- amorphous indium gallium oxide (In:Ga = 1:5 in atomic ratio) with interstitial hydrogen, sample-averaged, E<sub>F</sub> = CBM, ½H<sub>2</sub> reference: HSE06 (relaxed in HSE06) (remark: a learned potential made the glass; not checked against measurements) formation energy at the most stable site (charge +1) -0.59 eV, formation energy at the most stable site (charge -1, counting only the hydride at -1) 0.40 eV
- aqueous [Zn(NH3)(H2O)5]²⁺, octahedral, singlet: B3LYP-D4/C-PCM with no outer waters highest harmonic wavenumber 3829 cm-1
- amorphous Ga-Zn-O with Ga:Zn = 2:1, Ga atom (bonded to 5 O; 3.85 Å from the defect) at interstitial H (charge -1; as a hydroxyl; nearest metals Ga at 2.5 Å, Ga at 2.5 Å, Zn at 2.6 Å, Zn at 2.7 Å and Ga at 3.1 Å): r2SCAN meta-GGA (remark: not checked against measurements; a learned potential made the glass; metals trap two of the electrons, and in HSE06 such forms are almost never as stable as charge +1; includes a lasting rearrangement of the glass; without the cell's charged background, about 0.2 eV higher per unit of positive charge; with the core hole its sign may differ) initial-state Ga 1s binding-energy shift (relative to its element's mean in the defect-free film) -0.11 eV, initial-state Ga 1s binding-energy shift (relative to the same atom without the defect) 0.04 eV
- reaction RuCl4(gas) + 2/3 B2H6(gas) ⟶ Ru(solid) + 4/3 BCl3(gas) + 2 H2(gas): optB88-vdW//rev-vdW-DF2 (remark: this method missed its lab check, putting depositions too far uphill) electronic reaction energy -3.58 eV, reaction free energy with each gas at 1 bar (200 °C) -4.61 eV, reaction free energy with each gas at 1 bar (300 °C) -4.78 eV, reaction free energy with each gas at 1 bar (400 °C) -4.95 eV
- reaction Mo(s) + MoO2Cl2(g) → MoCl2(s) + MoO2(s): r2SCAN+rVV10//rev-vdW-DF2 (remark: this method missed its lab check, putting depositions too far uphill) electronic reaction energy -2.87 eV, reaction free energy with each gas at 1 bar (200 °C) -1.68 eV, reaction free energy with each gas at 1 bar (300 °C) -1.44 eV, reaction free energy with each gas at 1 bar (400 °C) -1.21 eV
- beta-Si3N4 (space group P63/m), C on Si's site next to interstitial H, charge 0, spin 1/2, about Cs symmetry, nucleus: Si with 4 N at 1.72 to 1.77 Å, 2.72 Å from the atom with the most spin, mean of 2 alike: r2SCAN on HSE06 geometries (remark: this charge is never the stable one) net spin on the atom (in its Voronoi cell) 0.009 electrons
- amorphous multicomponent oxide with In, Ga and Zn cations in a mole ratio of 4:1:1, O atom (neighbours Ga at 1.84 Å (which has 3 O), Zn at 2.00 Å (4 O), Zn at 2.03 Å (4 O), Zn at 2.20 Å (4 O); 2.6 Å from the defect) at an O vacancy (charge +1; the missing O was bonded to 1 In, 1 Ga and 2 Zn; nearest metals Ga at 1.7 Å, Zn at 2.3 Å, In at 2.4 Å, Zn at 2.5 Å and Zn at 3.3 Å): HSE06 on r2SCAN geometries (remark: a learned potential made the glass; it may ionize in a larger cell; this form is never the stable one in HSE06) net s spin on the atom (in its PAW sphere) 0.006 electrons, net p spin on the atom (in its PAW sphere) 0.045 electrons
- reaction N2* → 2 N* on N-terminated ε-TaN(10-11): harmonic transition-state theory on optB88-vdW//rev-vdW-DF2 (remark: the same calculation in rev-vdW-DF2 missed its lab check on barriers) log10 of the forward rate constant in s⁻¹ (200 °C) 3.2, log10 of the forward rate constant in s⁻¹ (300 °C) 4.9, log10 of the forward rate constant in s⁻¹ (400 °C) 6.1, log10 of the backward rate constant in s⁻¹ (300 °C, per site at unit coverages) -8.7, log10 of the reaction probability per collision from the gas (300 °C) 0.0